r2SCAN+D3(BJ)-ATM predicts that Nb replacing Ta (Nb_{Ta}) in HfTaSe in P4/nmm (substituted fraction x = 1/8) has a mean density of states in a window of roughly ±0.4 eV centred on EF of 0.533 states/eV per atom.

HSE06 predicts that CaPdAl₂Si in Fmm2 has a mean density of states in a window of roughly ±0.4 eV centred on EF of 0.198 states/eV per atom.

PBEsol gives TaNb₂Ge₂ in P4/mbm a mean density of states in a window of roughly ±0.4 eV centred on EF of 0.549 states/eV per atom.

HSE06 predicts that a neutral vacancy on the Mo sublattice (V_{Mo}) in NbMoO₄ in I-4m2 (supercell of 30 atoms) (remark: doubtful: the run may have ended in a false, metastable or unconverged electronic or spin state) has a mean density of states in a window of roughly ±0.4 eV centred on EF of 0.272 states/eV per atom.

v2-sregTM predicts that a neutral Y-on-Ga antisite defect (Y_{Ga}) in Y₃CuGa₂Al₃ in P31m (supercell of 27 atoms) has a mean density of states in a window of roughly ±0.4 eV centred on EF of 0.479 states/eV per atom.

r2SCAN+SOC predicts that Ba replacing La (Ba_{La}) in Rb₂LaOsO₆ in Fm-3m (substituted fraction x = 1/4) has a mean density of states in a window of roughly ±0.4 eV centred on EF of 0.374 states/eV per atom.

r2SCAN gives Mg replacing In (Mg_{In}) in Ta₃In in Pm-3n (substituted fraction x = 1/8) a mean density of states in a window of roughly ±0.4 eV centred on EF of 1.169 states/eV per atom.

r2SCAN+SOC predicts that a neutral H interstitial defect (Hᵢ) in La₃Bi₂Te in Immm (supercell of 30 atoms) has a mean density of states in a window of roughly ±0.4 eV centred on EF of 0.379 states/eV per atom.

LDA gives TiPt₄Se₅Te₅ in P3m1 a mean density of states in a window of roughly ±0.4 eV centred on EF of 0.488 states/eV per atom and a max. atomic spin moment ms of 0.000 μB.

GAM gives AgCuBiO4 in Imma a mean density of states in a window of roughly ±0.4 eV centred on EF of 0.269 states/eV per atom, a spin polarization ratio near the Fermi energy of 24.85 % and a max. atomic spin moment ms of 0.459 μB.

vdW-DF2 predicts that a neutral Ag vacancy in PdAu9Ag2 in P4/mmm (24-atom cell) has a mean density of states in a window of roughly ±0.4 eV centred on EF of 0.310 states/eV per atom.

PBEsol predicts that Ga replacing Fe (Ga_{Fe}) (15-fold site) in η-Fe₅Si₃ (substituted fraction x = 1/20) has a mean density of states in a window of roughly ±0.4 eV centred on EF of 0.846 states/eV per atom, a spin polarization ratio near the Fermi energy of -29.35 % and a max. atomic spin moment ms of 1.773 μB.

HSE06 predicts that a neutral N vacancy (next to 6 Hf) in Hf6TiN7 in R-3 (28-atom cell) has a mean density of states in a window of roughly ±0.4 eV centred on EF of 0.290 states/eV per atom.

PBEsol predicts that CaRu₆P₄ in P-6m2 has a mean density of states in a window of roughly ±0.4 eV centred on EF of 0.580 states/eV per atom.

PBEsol gives Br replacing S (Br_{S}) in CrAg₃S₄ in I-42m (substituted fraction x = 1/16) a mean density of states in a window of roughly ±0.4 eV centred on EF of 0.312 states/eV per atom, a spin polarization ratio near the Fermi energy of 77.56 %, a net spin magnetic moment per cell of 5 μB and a max. atomic spin moment ms of 1.582 μB.

BEEF-vdW predicts that Sc replacing Lu (Sc_{Lu}) in LuPdSn in P31m (substituted fraction x = 1/9) has a mean density of states in a window of roughly ±0.4 eV centred on EF of 0.414 states/eV per atom.

r2SCAN predicts that a neutral vacancy on the Ta sublattice (V_{Ta}) in NaBaTa₂O₆ in Cmmm (supercell of 30 atoms) has a mean density of states in a window of roughly ±0.4 eV centred on EF of 0.599 states/eV per atom.

r2SCAN gives Mn replacing Ta (Mn_{Ta}) (8-fold site) in Ta₃Ru₄Al in R-3m (substituted fraction x = 1/12) a mean density of states in a window of roughly ±0.4 eV centred on EF of 0.615 states/eV per atom and a max. atomic spin moment ms of 4.067 μB.

r2SCAN predicts that Pt₅PdAg₂ in Fmmm has a mean density of states in a window of roughly ±0.4 eV centred on EF of 1.055 states/eV per atom.

optB86b-vdW gives Ta substituting for Ti (6-fold site) in Ti2W2AlC3 in P63mc (25% Ta) a mean density of states in a window of roughly ±0.4 eV centred on EF of 0.349 states/eV per atom.

LDA gives CaAgCu4 in I-4m2 a mean density of states in a window of roughly ±0.4 eV centred on EF of 0.428 states/eV per atom.

PBEsol predicts that a neutral vacancy on the Cu sublattice (V_{Cu}) in Rh₃Cu in C2/m (supercell of 32 atoms) has a mean density of states in a window of roughly ±0.4 eV centred on EF of 1.473 states/eV per atom.

r2SCAN-L predicts that Zr2PdGa in P4/mmm has a mean density of states in a window of roughly ±0.4 eV centred on EF of 0.783 states/eV per atom.

r2SCAN gives a neutral vacancy on the Sc sublattice (V_{Sc}) in Sc₆NbO₁₂ in R-3 (supercell of 38 atoms) a mean density of states in a window of roughly ±0.4 eV centred on EF of 0.337 states/eV per atom.